Formula	Symmetry	System	Method	Remark	¹³C hyperfine tensor eigenvalue with the smallest absolute value [MHz]	¹³C hyperfine tensor eigenvalue with the second-largest absolute value [MHz]	Largest-magnitude principal component of the carbon-13 HFC tensor [MHz]	Core-polarization contribution to the ¹³C isotropic hyperfine coupling constant [MHz]
4H-SiC	P63mc	As on Si's site next to interstitial O, 4H polytype, charge 0, spin 1/2, on the quasi-cubic site of Si, about C1 symmetry, nucleus: C with 4 Si at 1.88 to 1.90 Å, 3.52 Å from the atom with the most spin	HSE06	this charge is never the stable one; probably depends on the cell's size	34.6	35.0	35.6	0.92
cubic diamond (C)	-	substitutional fluorine atom, charge -2, spin 1/2, about Cs symmetry, nucleus: C with 4 C at 1.53 to 1.55 Å, 3.7 Å from the atom with the most spin	HSE06	-	11.1	11.1	13.4	-0.29